First-principles data

With HSE06 on r²SCAN geometries, we obtain for diamond (Fd-3m structure) in which thallium substitutes for 1.56% of the carbon atoms (2.8×10²¹ impurities per cubic centimeter) (non-SOC calculation, ordered array of neutral impurities, host at its undoped r2SCAN lattice constants) (remark: not checked against measurements) a calculated band gap of the undoped host of 5.295 eV.

Calculations on AlAs:Ge (F-43m, [Ge] = 1.4×10²¹ cm⁻³, 6.25% of the Al sublattice) (non-SOC calculation, ordered array of neutral impurities, host at its undoped r2SCAN lattice constants) with HSE06 on r²SCAN geometries (remark: not checked against measurements) yield a calculated band gap of the undoped host of 2.085 eV.

With DFT (r2SCAN), we obtain for AlAs (F-43m) with Mg on 6.25% of the Al sites (1.4×10²¹ cm⁻³) (periodic array of neutral dopants, at the undoped r2SCAN lattice, no spin-orbit coupling) (remark: not checked against measurements) a calculated band gap of the undoped host of 1.807 eV.

With LAK on r²SCAN+rVV10 geometries, we obtain for Cd_In-substituted γ-InSe (R3m) at an Cd fraction of 2% on the In site, 3.4×10²⁰ cm⁻³ (layered bulk, q = 0 dopants in a periodic supercell, site adjacent to 3 Se and 1 In on the +z side of its layer, cell fixed at the host r2SCAN+rVV10 lattice, dopant site 3m, spin-orbit coupling not included) (remark: not checked against measurements) a calculated band gap of the undoped host of 1.152 eV.

Calculations on Pmc21 MgZnO2 doped with 2.6×10^21 cm^-3 Mo on Mg sites (12.5% substitution) (ordered alloy, periodic array of neutral dopants, at the undoped r2SCAN lattice, site symmetry 1, no spin-orbit coupling) with DFT (r2SCAN) (remark: not checked against measurements) yield a calculated band gap of the undoped host of 2.657 eV.

Calculations on AlAs (F-43m) with Ge on 3.12% of the Al sites (6.8×10²⁰ cm⁻³) (periodic array of neutral dopants, at the undoped r2SCAN lattice, no spin-orbit coupling) with LAK on r²SCAN geometries (remark: not checked against measurements) yield a calculated band gap of the undoped host of 2.167 eV.

Calculations on 2H-phase MoS2 (P63/mmc) with 1% Te-for-S substitution (dopant concentration 3.7×10²⁰ cm⁻³) (layered bulk, neutral dopants in a periodic supercell, undoped r2SCAN+rVV10 lattice parameters, without SOC) with r²SCAN on r²SCAN+rVV10 geometries (remark: not checked against measurements) yield a calculated band gap of the undoped host of 1.030 eV and a calculated gap between the doped cell's filled and empty bands (at the sampled k-points) of 1.012 eV.

With DFT (r2SCAN), we obtain for C-doped BAs (F-43m, 5.7×10²⁰ cm⁻³, 1.56% of B sites substituted) (non-SOC calculation, ordered array of neutral impurities, host at its undoped r2SCAN lattice constants) (remark: not checked against measurements) a calculated band gap of the undoped host of 1.368 eV.

Calculations on Si_In-substituted γ-InSe (R3m) at an Si fraction of 3.12% on the In site, 5.3×10²⁰ cm⁻³ (layered bulk, q = 0 dopants in a periodic supercell, site adjacent to 3 Se and 1 In on the +z side of its layer, cell fixed at the host r2SCAN+rVV10 lattice, dopant site 3m, spin-orbit coupling not included) with TASK on r²SCAN+rVV10 geometries (remark: not checked against measurements) yield a calculated band gap of the undoped host of 1.483 eV.

With TASK on r²SCAN+rVV10 geometries, we obtain for 2H-MoS2 (P63/mmc) with Re on 3.12% of the Mo sites (5.8×10²⁰ cm⁻³) (bulk layered crystal, periodic array of neutral dopants, at the undoped r2SCAN+rVV10 lattice, no spin-orbit coupling) (remark: not checked against measurements; the band edge that is followed isn't the host's outermost in this method) a calculated band gap of the undoped host of 1.225 eV.

With HSE06 on r²SCAN+rVV10 geometries, we obtain for HfS2 (P-3m1) with As on 2.08% of the S sites (6.2×10²⁰ cm⁻³) (bulk layered crystal, periodic array of neutral dopants, at the undoped r2SCAN+rVV10 lattice, no spin-orbit coupling) (remark: not checked against measurements) a calculated band gap of the undoped host of 1.855 eV and a calculated gap between the doped cell's filled and empty bands (at the sampled k-points) of 0.769 eV.

Calculations on 4H-SiC:Cd (P63mc, [Cd] = 1.3×10²¹ cm⁻³, 2.78% of Si sites) (periodic supercell, dopant charge state q = 0, h site next to 4 C, undoped r2SCAN cell parameters, site point group 3m, SOC not included) with HSE06 on r²SCAN geometries (remark: not checked against measurements) yield a calculated band gap of the undoped host of 3.137 eV.